Calculations on the (110) ZrPtPdIn surface in F-43m (6.9 Å film) with HSE06 (remark: doubtful: it includes the strain energy of another functional's geometry) yield a γ_surf of 1.41 J/m².

Calculations on the (010) Ba3Zn2P4 surface in C2/m (8.6 Å film) with GGA-PBEsol yield a γ_surf of 0.77 J/m².

Calculations on the (110) AgCuIn2Bi2 surface in F222 (9.7 Å film) with BEEF-vdW (remark: doubtful: it includes the strain energy of another functional's geometry) yield a γ_surf of 0.35 J/m².

Calculations on the (100) ScIn3GaN5 surface in Imm2 (5.2 Å film) with r2SCAN+D3(BJ)-ATM (remark: doubtful: the cells may differ in a second way, such as a distortion that only some of them made, so their differences needn't come from the stated change) yield a γ_surf of 1.78 J/m².

Calculations on the (101) Sc5IrPt4 surface in P4/mmm (12.8 Å film) with vdW-DF-cx (remark: doubtful: it includes the strain energy of another functional's geometry) yield a γ_surf of 2.32 J/m².

Calculations on the (110) surface of FeSi2 in Fm-3m (7.6 Å film) with PET-OMAD-S (machine-learned potential) yield a γ_surf of 1.77 J/m².

Calculations on the (10-10) HfNiGa surface in P-62m (11.8 Å film) with r2SCAN+SOC (remark: doubtful: it includes the strain energy of another functional's geometry) yield a γ_surf of 2.39 J/m².

Calculations on the (100) MoPd7 surface in I4/mmm (9.7 Å film) with SevenNet-l3i5 (machine-learned potential) yield a γ_surf of 1.33 J/m².

Calculations on the (10-11) alpha-titanium surface in P6_3/mmc (6.6 Å film) with HISS (remark: doubtful: it includes the strain energy of another functional's geometry) yield a γ_surf of 2.30 J/m². In experiments on Ti (P63/mmc), the mean surface energy is 1.7 J/m².

Calculations on the (001) surface of scheelite-type ScVO4 in I41/a (5.3 Å film) with GGA-PBEsol yield a γ_surf of 0.58 J/m².

With LDA, we obtain for the (100) LaPtBN surface in P4/nmm (9.5 Å film) (remark: doubtful: it includes the strain energy of another functional's geometry) a γ_surf of 1.94 J/m².

Calculations on the (100) SrHfIr2Al surface in I-4m2 (8.5 Å film) with GGA-PBEsol yield a γ_surf of 1.50 J/m².

With GGA-PBEsol, we obtain for the (10-10) HfNb2C3 surface in P-3m1 (11.0 Å film) a γ_surf of 3.87 J/m².

Calculations on the (010) SrPt2InSb surface in P2_1/m (4.5 Å film) with HISS+SOC (remark: doubtful: it includes the strain energy of another functional's geometry) yield a γ_surf of 0.74 J/m².

Calculations on the (001) MnPt6Ni5 surface in P2/m (6.5 Å film) with MACE-MPA-0 (machine-learned potential) yield a γ_surf of 1.63 J/m².

Calculations on the (110) Hf5CN4 surface in C2/m (12.1 Å film) with HSE06 (remark: doubtful: it includes the strain energy of another functional's geometry) yield a γ_surf of 2.76 J/m².

With r2SCAN+SOC, we obtain for the (001) NbAu2 surface in Cmcm (4.8 Å film) (remark: doubtful: it includes the strain energy of another functional's geometry) a γ_surf of 1.09 J/m².

With r²SCAN, we obtain for the (010) YIrGe surface in Pnma (8.5 Å film) a γ_surf of 1.61 J/m².

Calculations on the (0001) surface of PtAg in P-3m1 (9.5 Å film) with EAM (force field) yield a γ_surf of 0.74 J/m².

With HISS+SOC, we obtain for the (010) Ga2AlAs3 surface in Cc (6.9 Å film) (remark: doubtful: it includes the strain energy of another functional's geometry) a γ_surf of 0.69 J/m².

With LDA, we obtain for the (10-11) Ta2W surface in P-3m1 (9.2 Å film) (remark: doubtful: it includes the strain energy of another functional's geometry) a γ_surf of 3.64 J/m².

With r²SCAN, we obtain for the (100) bismuth orthoborate surface in P2_1/c (12.4 Å film) a γ_surf of 0.24 J/m².

Calculations on the (010) Hf6VZn5 surface in Cmmm (6.9 Å film) with SevenNet-0 (machine-learned potential) yield a γ_surf of 1.54 J/m².

Calculations on the (001) MgZnS2 surface in Pnma (20.6 Å film) with SG4 (remark: doubtful: it includes the strain energy of another functional's geometry) yield a γ_surf of 0.50 J/m².